First-principles data

[r2SCAN+rVV10] rhombohedral La2SiTe (R-3m): 5d-projected electron count per La site in the occupied bands = 2.0, 4f-projected electron count per La site in the occupied bands = 0.1, normalized first moment of the occupied La 4f projected density of states about EF = -1.17 eV, 3p-projected electron count per Si site in the occupied bands = 3.2, normalized first moment of the occupied Si 3p projected density of states about EF = -0.74 eV, 5s-projected electron count per Te site in the occupied bands = 1.6
[DFT-r2SCAN] Y2Pt6CuB (R-3m): 4d-projected electron count per Y site in the occupied bands = 1.9, normalized first moment of the occupied Y 4d projected density of states about EF = -3.10 eV, 5d-projected electron count per Pt site in the occupied bands = 9.0, normalized first moment of the occupied Pt 5d projected density of states about EF = -3.33 eV, 3d-projected electron count per Cu site in the occupied bands = 9.7, normalized first moment of the occupied Cu 3d projected density of states about EF = -2.62 eV
[DFT-r2SCAN] triclinic CdZn2(PO4)2 (P-1): 2p-projected electron count per O site in the occupied bands = 5.2, O 2p-band center vs. VBM (occupied states) = -3.13 eV
[DFT-r2SCAN] monoclinic Na3ErY2S6 (C2/m): 5d-projected electron count per Er site in the occupied bands = 1.8, 4d-projected electron count per Y site in the occupied bands = 1.7, 3p-projected electron count per S site in the occupied bands = 4.9, S 3p-band center vs. VBM (occupied states) = -1.54 eV
[DFT-r2SCAN] tetragonal Ni5B2P (I4/mcm): 3d-projected electron count per Ni site in the occupied bands = 8.8, normalized first moment of the occupied Ni 3d projected density of states about EF = -2.59 eV, 2p-projected electron count per B site in the occupied bands = 2.8, normalized first moment of the occupied B 2p projected density of states about EF = -5.39 eV, 3p-projected electron count per P site in the occupied bands = 3.8, normalized first moment of the occupied P 3p projected density of states about EF = -6.12 eV
[r2SCAN+rVV10] monoclinic BaGa2As2 (P2/m): 5p-projected electron count per Ba site in the occupied bands = 6.0, Ba 5p-band center vs. VBM (occupied states) = -14.21 eV, 4s-projected electron count per Ga site in the occupied bands = 1.1, Ga 4s-band center vs. VBM (occupied states) = -7.05 eV, 4p-projected electron count per Ga site in the occupied bands = 1.9, 4s-projected electron count per As site in the occupied bands = 1.6
[r2SCAN+rVV10] Ac3OsBr3 (P21/m): 4p-projected electron count per Br site in the occupied bands = 5.3, normalized first moment of the occupied Br 4p projected density of states about EF = -5.49 eV
[DFT-r2SCAN] tetragonal Y2Pt5Cu2Zn (P4/mbm): 3d-projected electron count per Zn site in the occupied bands = 10, normalized first moment of the occupied Zn 3d projected density of states about EF = -7.11 eV
[DFT-r2SCAN] rhombohedral BaPt2In (R-3m): 5p-projected electron count per Ba site in the occupied bands = 6.0, normalized first moment of the occupied Ba 5p projected density of states about EF = -13.57 eV, 5d-projected electron count per Pt site in the occupied bands = 9.2, normalized first moment of the occupied Pt 5d projected density of states about EF = -2.81 eV, 5s-projected electron count per In site in the occupied bands = 1.3, normalized first moment of the occupied In 5s projected density of states about EF = -6.17 eV
[r2SCAN+rVV10] Sc2S3-type lutetium(III) selenide: 5d-projected electron count per Lu site in the occupied bands = 1.9, 4f-projected electron count per Lu site in the occupied bands = 14, Lu 4f-band center vs. VBM (occupied states) = -4.38 eV, 4p-projected electron count per Se site in the occupied bands = 4.6, Se 4p-band center vs. VBM (occupied states) = -2.15 eV
[DFT-r2SCAN] monoclinic Ti4Cu2Ga5 (P2/m): 4p-projected electron count per Ga site in the occupied bands = 2.4, normalized first moment of the occupied Ga 4p projected density of states about EF = -3.34 eV
[DFT-r2SCAN] triclinic Ag2Zn6Ga3 (P-1): 4p-projected electron count per Ga site in the occupied bands = 2.9, normalized first moment of the occupied Ga 4p projected density of states about EF = -3.91 eV
[r2SCAN+rVV10] monoclinic C13H17NO (P21): 2p-projected electron count per C site in the occupied bands = 2.9, C 2p-band center vs. VBM (occupied states) = -4.18 eV, 1s-projected electron count per H site in the occupied bands = 0.7, H 1s-band center vs. VBM (occupied states) = -4.72 eV, 2p-projected electron count per O site in the occupied bands = 4.7, O 2p-band center vs. VBM (occupied states) = -2.34 eV
[DFT-r2SCAN] cubic TlFeC3O4N (P213): 2p-projected electron count per C site in the occupied bands = 2.2, C 2p-band center vs. VBM (occupied states) = -5.84 eV, 2p-projected electron count per O site in the occupied bands = 4.3, O 2p-band center vs. VBM (occupied states) = -6.24 eV, 2p-projected electron count per N site in the occupied bands = 3.0, N 2p-band center vs. VBM (occupied states) = -6.21 eV
[r2SCAN+rVV10] C5H7NO5S (P21/c): 2p-projected electron count per C site in the occupied bands = 2.7, C 2p-band center vs. VBM (occupied states) = -4.70 eV, 1s-projected electron count per H site in the occupied bands = 0.6, H 1s-band center vs. VBM (occupied states) = -6.38 eV, 2p-projected electron count per O site in the occupied bands = 4.8, O 2p-band center vs. VBM (occupied states) = -3.17 eV
[DFT-r2SCAN] orthorhombic ScMgZn3 (Cmcm): 3d-projected electron count per Sc site in the occupied bands = 2.3, normalized first moment of the occupied Sc 3d projected density of states about EF = -1.69 eV, 3d-projected electron count per Zn site in the occupied bands = 10, normalized first moment of the occupied Zn 3d projected density of states about EF = -7.48 eV